r2SCAN gives Ti₃MnRh₂ (space group P4/mmm) a formation energy per atom of -0.64 eV/atom.

r2SCAN predicts that CuTi₈N₄ (space group C2/m) has a formation energy per atom of -1.28 eV/atom.

r²SCAN+U predicts that Zn₃Fe₂(SeO₃)₆ (space group P2₁/c) has a formation energy per atom of -1.24 eV/atom.

r2SCAN gives RbBiF4 (space group Pmmn) a formation energy per atom of -2.75 eV/atom.

r²SCAN+rVV10 gives CsCaPSe₄ (space group P2₁/m) a formation energy per atom of -1.17 eV/atom.

r2SCAN predicts that Y5Ir2Ag (space group I4/mcm) has a formation energy per atom of -0.65 eV/atom.

r2SCAN predicts that Sc₂Ga₅Al (space group Pbam) has a formation energy per atom of -0.51 eV/atom.

r2SCAN gives LaEuGe₂O₇ (space group C2) a formation energy per atom of -2.63 eV/atom.

r2SCAN predicts that Sr2YSnO6 (space group P21/c) has a formation energy per atom of -2.74 eV/atom.

r2SCAN gives Mg₂AgIn₃ (space group Pmm2) a formation energy per atom of -0.07 eV/atom.

r²SCAN+U gives K₂CoF₅ (space group Pmmm) a formation energy per atom of -2.66 eV/atom.

r2SCAN predicts that Fe₂Co₅ (space group P1̄) has a formation energy per atom of -0.08 eV/atom.

r2SCAN gives K₃ScSb₂O₆ (space group P3̄m1) a formation energy per atom of -2.14 eV/atom.

r2SCAN gives ZrVSi (space group P4/nmm) a formation energy per atom of -0.81 eV/atom.

r2SCAN gives PtCuGa (space group C2/m) a formation energy per atom of -0.37 eV/atom.

r2SCAN predicts that Sc₆Co₂As (space group Immm) has a formation energy per atom of -0.42 eV/atom.